{"formula": "ThZr6Ni7In3PbBi3", "sg": "R3", "case": "temperature: 900, bands: hse06, doping: 19", "xc": "Boltzmann transport with scattering in proportion to the density of states (r2SCAN's bands fitted to HSE06's, with spin-orbit coupling)", "Seebeck coefficient α at 900 K for 10¹⁹ cm⁻³ electron doping with relaxation time τ ∝ 1/DOS [μV/K]": -282, "Seebeck coefficient α at nh = 10¹⁹ cm⁻³ and T = 900 K with relaxation time τ ∝ 1/DOS [μV/K]": -211}
{"formula": "TaSbO4", "sg": "C2/c", "experimental value": "TaSbO4 (stibiotantalite, Pna21): density = 7.53 g/cm³ (calculated from X-ray cell)", "xc": "r2SCAN", "density ρ [g/cm^3]": 7.69, "decomposition energy (negative if stable) [meV per atom]": 124, "energy of cohesion [eV per atom]": 5.94}
{"formula": "tantalum iron tin telluride Ta2Fe2SnTe", "sg": "P-4m2, tetragonal", "case": "(100) slab, no spin", "xc": "r2SCAN+rVV10", "remark": "may be polar", "specific surface energy [J/m²]": 2.48}
{"formula": "In5As3S3", "sg": "Pmm2", "xc": "HSE06", "calculated Eg (direct) [eV]": 1.00}